| formula | space group | case | functional | remark | result | observed |
|---|---|---|---|---|---|---|
| face-centered cubic elemental cadmium | - | (111)-oriented surface, slab thickness = 12.6 Å | PW91 | - | work function 4.08 eV | Cd (P63/mmc): work function 4.22 eV (polycrystal or average over low-index faces) |
| GeSiN2O | P21 | (100) surface, 4.8 Å film | PBE0@PBE | - | ionization potential 8.22 eV | - |
| titanium monoaluminide | P-6m2, no. 187 | - | PET-OMat-S (machine-learned potential) | - | volume 16.6 Å³ per atom | - |
| Pt2GeSi | - | (100)-oriented slab, ~8 Å thick ({110} of the parent tetragonal lattice), outermost Ge replaced by Pd | DFT-PBE | - | work function 4.97 eV | - |
| MgLiSn intermetallic | F-43m, no. 216 | (110)-oriented surface, slab thickness = 9.0 Å | DFT-PBEsol | - | mean distance to the nearest neighbour 2.760 Å; distance between the film's outermost nuclei 7.402 Å; shortest distance between two atoms 2.634 Å | - |
| InAlGaAs3 | C2221 | (110) surface, 16.5 Å film | DFT (r2SCAN) | - | calculated band gap 0.53 eV | - |
| CsTlBi2O4 (cesium thallium bismuth oxide) | C2, no. 5 | - | DFT-PBE | - | volume 26.1 Å³ per atom | - |
| perovskite potassium trifluoromagnesate | Pm-3m, no. 221 | neutral fluorine vacancy, supercell size: 40 atoms | r²SCAN+rVV10 | - | net spin moment of the cell 1 μB; largest spin moment on one atom 0.020 μB | - |
| α-zirconium monosilicide | Pnma, no. 62 | (100)-oriented surface, slab thickness = 6.9 Å | DFT-PBE | doubtful: it includes the strain energy of another functional's geometry | surface energy 2.33 J/m² | - |
| GeCO4 | Cc, no. 9 | - | rev-vdW-DF2 | doubtful | hole mass (harmonic mean over directions) 4.726 m_e | - |
| hafnium(IV) silicate | I-4m2, no. 119 | (100)-oriented surface, slab thickness = 3.7 Å | HSE06@PBE | - | electron affinity 3.13 eV | - |
| Al4Se3S | P3m1 | Cd substituting for Al (site 3 of 4), 1 in 16 | r²SCAN+D3(BJ) | - | substitution energy 1.51 eV | - |
| PbSi5C6 | Cm, no. 8 | substitutional phosphorus impurity at the silicon site (site 3 of 5), 1 out of 10 | PET-OMat-S (machine-learned potential) | - | substitution energy 1.44 eV | - |
| WMo3S8 (tungsten molybdenum sulfide) | Pmm2, no. 25 | neutral tungsten on the molybdenum site (site 2 of 3), 24 atoms per supercell, pure elements as reference | SevenNet-l3i5+D3(BJ) (machine-learned potential) | - | formation energy 0.09 eV | - |
| bismuth oxytelluride | - | (101)-oriented slab, approximately 8 Å thick, indexed in the unit cell of the ordered structure | r²SCAN+D3(BJ) | - | calculated smallest direct gap 1.516 eV | - |
| 4H-SiC | P63mc | (10-10) surface, 10.7 Å film, hydrogen-capped | HSEsol | - | calculated smallest direct gap 3.469 eV | bulk SiC (cubic, F-43m): smallest direct gap 6.0 eV (300 K) |
| V2CO2 | I-4m2, no. 119 | nanosheet, 2 ML | PBE+D3(BJ) | - | net magnetic moment 0.15 μB per atom | - |
| TiMoC (titanium molybdenum carbide) | I-4m2, no. 119 | (100)-oriented surface, slab thickness = 4.2 Å | DFT (r2SCAN) | - | work function 3.95 eV | - |
| W3MoSe5STe2 | Pm, no. 6 | - | HSE06@PBE | - | calculated band gap 1.17 eV | - |
| bismuthinite (bismuth sulphide) | - | - | DFT-PBEsol | - | highest zone-centre vibration of the computed cell 288.9 cm⁻¹ | - |
| WO3 | Pm-3m | neutral H interstitial, 32-atom cell | HSE03 | - | calculated widest gap near the Fermi level 0.682 eV; calculated gap between filled and empty levels 0.682 eV; net spin moment of the cell 0.999 μB; largest spin moment on one atom 0.389 μB | undoped WO3 (P21/c): band gap 2.7 eV (indirect) |
| BiSbTe3 | C2/m, no. 12 | - | PET-OMat-S (machine-learned potential) | doubtful: it includes the strain energy of another functional's geometry | formation energy -0.15 eV per atom | - |
| ScInAlN3 (scandium indium aluminum nitride) | P3m1, no. 156 | substitutional sulfur impurity at the nitrogen site (next to 3 Al and 3 Sc), 1 out of 12 | DFT (LDA) | - | calculated widest gap near the Fermi level 1.504 eV; calculated gap between filled and empty levels 0.000 eV | - |
| zirconium diarsenide | Pnma, no. 62 | substitutional bismuth impurity at the arsenic site (7-fold site), 1 out of 16 | PET-OMAD-S (machine-learned potential) | - | substitution energy 1.24 eV | - |
| Hf2TiCN2 | P3m1, no. 156 | - | PET-OMat-S (machine-learned potential) | - | shear modulus (Hill average) 155.6 GPa; Young's modulus (Hill average) 385.1 GPa; elastic constant C11 445.9 GPa; elastic constant C12 140.6 GPa; elastic constant C13 149.1 GPa; elastic constant C33 430.8 GPa | - |
| rhodium monosilicide | P2_1/c, no. 14 | (010)-oriented surface, slab thickness = 4.6 Å | DFT-PBEsol | doubtful: it includes the strain energy of another functional's geometry | surface energy 2.07 J/m² | - |
| RuGeS | Pmn2_1, no. 31 | (100)-oriented surface, slab thickness = 7.4 Å | WC | - | ionization potential 4.59 eV | - |
| NbWSe3Te | P3m1, no. 156 | substitutional tantalum impurity at the tungsten site, 1 out of 4 | rVV10 | - | lattice constant a 3.501 Å; lattice constant c 13.33 Å; mean distance from the doped site to its 6 nearest neighbours 2.631 Å; change in volume per atom 0.772 % | - |
| HgMg2SeTe2 | Imm2, no. 44 | (100)-oriented surface, slab thickness = 6.7 Å | HSE06@PBE | - | ionization potential 5.84 eV | - |
| boron nitride | P-6m2, no. 187 | substitutional carbon impurity at the nitrogen site (site 1 of 2), 1 out of 18 | rev-vdW-DF2 | - | net spin moment of the cell 0.999 μB; largest spin moment on one atom 0.270 μB | - |
| chromium disilicide | I4/mmm, no. 139 | (110)-oriented surface, slab thickness = 8.7 Å | DFT-PBE | doubtful | mean distance to the nearest neighbour 2.431 Å; distance between the film's outermost nuclei 6.614 Å; shortest distance between two atoms 2.403 Å | - |
| CdHg4Te5 (cadmium mercury telluride) | F222, no. 22 | substitutional bismuth impurity at the mercury site (site 1 of 2), 1 out of 12 | DFT (r2SCAN) | - | lattice constant a 6.662 Å; lattice constant b 6.640 Å; lattice constant c 32.96 Å; mean distance from the doped site to its 4 nearest neighbours 3.048 Å; change in volume per atom 2.809 % | - |